Computed values

gallium aluminum nitride (GaAl2N3) (#156); DFT (PBEsol); ε(0) 9